AgCuAl2O4 (P-6m2), +1% biaxial strain in the (0001) plane, other dimensions held by PET-OMAD-S (machine-learned potential) -> strain energy 2.391 meV per atom, mean in-plane normal stress in the tension-positive convention 3.580 GPa
perovskite YRuO$_{3}$, +1.6% (010) biaxial strain by MACE-MPA-0 (machine-learned potential) -> strain energy 5.534 meV per atom, mean in-plane normal stress in the tension-positive convention 4.687 GPa
α-copper(I) gallium oxide, +1.6% uniaxial strain parallel to [0001] by LDA -> strain energy 3.869 meV per atom, axial stress under uniaxial loading (tensile positive) 7.389 GPa
F5 In1 Sn1 (Immm, #71), under biaxial strain of +1.5% in the (001) plane, other dimensions fixed by PBEsol -> strain energy 2.690 meV per atom, mean in-plane normal stress in the tension-positive convention 1.345 GPa
CsBrF$_{6}$ (cesium hexafluorobromate(V)) (R$\bar{3}$m, #166), +0.75% (11$\bar{2}$0) biaxial strain by PET-OMat-S+D3(BJ) (machine-learned potential) -> strain energy 0.132 meV per atom, mean in-plane normal stress in the tension-positive convention 0.155 GPa
ZnTiF$_{6}$ (zinc fluorotitanate) (Fm$\bar{3}$m, #225), +3% (001) biaxial strain by r²SCAN -> strain energy 15.83 meV per atom, mean in-plane normal stress in the tension-positive convention 5.221 GPa
Ag1 Cu1 In2 Se4 (I$\bar{4}$, #82), +1.5% shear, axes [001] and [100] by PBEsol -> strain energy 0.437 meV per atom, σ$_{shear}$ 0.370 GPa
Al3 As4 In2 P1 (I$\bar{4}$m2, #119), +1.2% shear, axes [001] and [100] by r²SCAN -> strain energy 0.539 meV per atom, σ$_{shear}$ 0.589 GPa
As4 Ga3 In2 N1 (R3m, #160), +2% (0001) biaxial strain by PET-OMat-S (machine-learned potential) -> strain energy 7.359 meV per atom, mean in-plane normal stress in the tension-positive convention 2.408 GPa
Ni8 Sn1 (I4/mmm, #139), +3% (001) biaxial strain by SevenNet-l3i5 (machine-learned potential) -> strain energy 10.69 meV per atom, mean in-plane normal stress in the tension-positive convention 4.503 GPa
Cd2HgZnSe4 (Cm), +0.8% biaxial strain in the (001) plane by PET-OMat-S (machine-learned potential) -> strain energy 0.683 meV per atom, mean in-plane normal stress in the tension-positive convention 0.475 GPa
ZnTe (zinc telluride), +3% shear, axes [110] and [001] by vdW-DF3-opt2 -> strain energy 2.499 meV per atom, σ$_{shear}$ 0.924 GPa